Calculated properties

Task: estimate the transition-state theory on r2SCAN+rVV10 result for the reaction MoF6 → MoF5* + F* at a full inhibitor layer of 3-hexyne (bound by hexyne → C6H9* + ½ H2; 3.4 per nm²), less one molecule per cell, on clean tungsten (110) surface (1.48 nm² supercell, gas pressure 10 Pa) (remark: not checked against measurements; an unconfirmed saddle; with estimated vibrations).
Answer: log10(A / s⁻¹) for the reaction from the adsorbed state at 400 °C 13.2 and decadic logarithm of the rate coefficient in s⁻¹ for reaction out of the adsorbed state at 400 °C 11.8

Task: estimate the transition-state theory on r2SCAN+rVV10 result for the reaction O-H* + MoF6 → O-MoF5* + HF at a full inhibitor layer of acetic acid (bound by AcOH + OH* → C2H3O2* + H2O; 3.4 per nm²), less one molecule per cell, on amorphous SiO2 with 4.1 OH per nm² (1.45 nm² cell, gas at 10 Pa) (remark: not checked against measurements; one patch of a glass that a learned potential made; the slab has a lower form; with estimated vibrations).
Answer: log10(A / s⁻¹) for the reaction from the adsorbed state at 400 °C 13.2 and decadic logarithm of the rate coefficient in s⁻¹ for reaction out of the adsorbed state at 400 °C 7.3

Task: estimate the transition-state theory on r2SCAN+rVV10 result for the reaction [C4H10N]* + Ru(EtCp)2 → EtCp* + [C4H10N]Ru(EtCp) (Ru(EtCp)2 = bis(ethylcyclopentadienyl)ruthenium) at a full inhibitor layer of butylamine (bound by BuNH2 → C4H10N* + ½ H2; 6.1 per nm²) on clean copper (111) surface (1.48 nm² supercell, gas pressure 10 Pa) (remark: not checked against measurements; a surface atom is drawn up, over an unknown barrier; an inhibitor lifts off the surface, over an unknown barrier; from a constrained structure, not a true saddle; with estimated vibrations).
Answer: log10(A / s⁻¹) for the reaction from the adsorbed state at 250 °C 13.9 and decadic logarithm of the rate coefficient in s⁻¹ for reaction out of the adsorbed state at 250 °C -43.6

Q: What does transition-state theory on r2SCAN+rVV10 give for the reaction Mo(CO)6 → MoC6O6(NH2)* (in which the surface's Si-N bond parts, with what it took from the surface in brackets) at a full inhibitor layer of acetic acid (bound by AcOH + NH2* → C2H3O2* + NH3; 4.3 per nm²), less one molecule per cell, on amorphous Si3N4, surface groups: 4.3 NH2/nm² + 4.3 NH/nm² (1.16 nm² supercell, gas pressure 10 Pa) (remark: not checked against measurements; its edge-sharing tetrahedra may be unusually reactive; one patch of a glass that a learned potential made; the slab has a lower form; with estimated vibrations)?
A: The log10(A / s⁻¹) for the reaction from the adsorbed state at 250 °C is 12.2 and the decadic logarithm of the rate coefficient in s⁻¹ for reaction out of the adsorbed state at 250 °C is -2.8.